DFT results

YMg2Pt3 (P4/mmm); DFT-r2SCAN; density of states at the Fermi energy 0.28 per eV per atom
K2NbO3F (I4mm); DFT-r2SCAN; atomic volume 15.3 A^3/atom
BaZrWN4 (P21/m); DFT-r2SCAN; electron effective mass me* along the b direction 0.78 m_e; effective mass of electrons at an angle of 17° to the crystallographic c axis 1.6 m_e; CB effective mass me* at 17° from the a* direction 3.5 m_e
Cs2UOCl5 (I4mm); r²SCAN+U; me* 13.00 m_e